Calculated properties

PBE run on Nb₂CAl (R3̄m) finished: density of states N(E) averaged over approximately EF ± 0.2 eV = 0.558 states/eV per atom, average vF = 4.075 10⁵ m/s
LDA run on AlBAs₂ (R3m), lattice fixed to that of AlBP₂ finished: density of states N(E) averaged over approximately EF ± 0.2 eV = 0.065 states/eV per atom, G_Hill = 55.74 GPa, E_VRH = 149.3 GPa, stiffness matrix element C11 = 225.8 GPa, stiffness matrix element C12 = 91.10 GPa, stiffness matrix element C13 = 114.3 GPa
optB88-vdW run on molybdenum monophosphide (MoP) (P6̄m2) finished: density of states N(E) averaged over approximately EF ± 0.2 eV = 0.413 states/eV per atom, average vF = 5.881 10⁵ m/s
r²SCAN run on KZn₂Ga (F4̄3m) finished: density of states N(E) averaged over approximately EF ± 0.2 eV = 0.407 states/eV per atom, average vF = 8.172 10⁵ m/s
r²SCAN run on Fe₃PdN (Pm3̄m) finished: density of states N(E) averaged over approximately EF ± 0.2 eV = 0.639 states/eV per atom, DOS spin polarization near EF = -79.78 %, maximum spin magnetic moment on a single atom = 2.879 μB
PBEsol run on LuPtGa₂ (P4/mmm) finished: density of states N(E) averaged over approximately EF ± 0.2 eV = 0.482 states/eV per atom, average vF = 7.262 10⁵ m/s
r²SCAN run on face-centered cubic platinum finished: density of states N(E) averaged over approximately EF ± 0.2 eV = 1.749 states/eV per atom, average vF = 4.360 10⁵ m/s, melting temperature = 1577 K [measured: melting point 1769 °C, or 2042 K (freezing point)]
LDA run on titanium monosilicide (TiSi) (Cmmm) finished: density of states N(E) averaged over approximately EF ± 0.2 eV = 0.521 states/eV per atom
r²SCAN run on L12 TiCo3 (Pm-3m), at 8 GPa (remark: doubtful) finished: density of states N(E) averaged over approximately EF ± 0.2 eV = 0.792 states/eV per atom, average vF = 3.006 10⁵ m/s, DOS spin polarization near EF = -90.29 %, maximum spin magnetic moment on a single atom = 1.208 μB
PBEsol run on TaWS3Se, sheet, +1% uniaxial strain in its plane, at right angles to a shortest lattice vector finished: density of states N(E) averaged over approximately EF ± 0.2 eV = 0.482 states/eV per atom, E_strain = 1.011 meV/atom, σ2D (uniaxial, tensile positive) = 1.158 N/m
LAK run on Li₂BiVO₆ (P4/m), lattice fixed to that of Li₂BiNbO₆ (remark: doubtful) finished: density of states N(E) averaged over approximately EF ± 0.2 eV = 0.133 states/eV per atom
r²SCAN run on FeCo2Ni (P4mm), on the lattice of FeCo2Pd finished: density of states N(E) averaged over approximately EF ± 0.2 eV = 0.899 states/eV per atom, average vF = 3.190 10⁵ m/s, DOS spin polarization near EF = -72.67 %, maximum spin magnetic moment on a single atom = 3.070 μB